Calculated properties

According to SCAN0, ZrTiS2Se2 [P3m1] has a calculated Eg of 1.77 eV.